Calculated properties

tetragonal TlInTe2 was studied in PBEsol, with HSE06's band energies, where its weighted hole mobility μw,h equals 30 cm2/V·s and its hole mobility perpendicular to the c axis in a tetragonal, trigonal or hexagonal crystal equals 110 cm2/V·s.

Within PBEsol, with HSE06's band energies, Cu2InAlS4 (space group No. 82) is found to have a weighted hole mobility μw,h of 88 cm2/V·s and a hole mobility perpendicular to the c axis in a tetragonal, trigonal or hexagonal crystal of 22 cm2/V·s.

Within PBEsol, with HSE06's band energies, Zn2SnSiP4 (space group I-4) is found to have a weighted hole mobility μw,h of 120 cm2/V·s and a hole mobility perpendicular to the c axis in a tetragonal, trigonal or hexagonal crystal of 230 cm2/V·s.